Simulation summary

Compound & Theory & Remark & Migration energy of the Cl–vacancy pair on Cu sites along [11̄0] [eV] & Migration energy of the Cl–vacancy pair on Cu sites along [113̄] [eV] & Migration energy of the Cl interstitial or interstitialcy along [11̄0] [eV] & Migration energy of the Cl interstitial or interstitialcy along [113̄] [eV] \\
\hline
Cl diffusion along the Σ11 (332)[1-10] symmetric tilt grain boundary in fcc Cu & r²SCAN & this method missed its lab check & 0.72 & 1.35 & 0.36 & 1.50 \\